We ran transition-state theory on r²SCAN+rVV10 (no better than guessing on published processes) on the initial uptake of tetrakis(dimethylamido)hafnium after the inhibitor N,N-dimethylaniline (100 Pa; a layer with a one-molecule gap in each cell wherever it stays) on bare W(110) vs. amorphous Si₃N₄ (4.3 nm⁻² NH₂, 4.3 nm⁻² NH) (partial pressure of the precursor: 10 Pa) (remark: this method missed its lab check on sticking probabilities; first steps on ideal surfaces, not a film's selectivity; one patch of a glass that a learned potential made; the slab has a lower form; this approach missed its lab check on selectivity; uptake on W(110) is rough) and found that its log10 of the uptake rate ratio of W(110) to Si₃N₄ at 150 °C is 0.7, its log10 of the uptake rate ratio of W(110) to Si₃N₄ at 250 °C is 0.7 and its log10 of the uptake rate ratio of W(110) to Si₃N₄ at 350 °C is 0.5.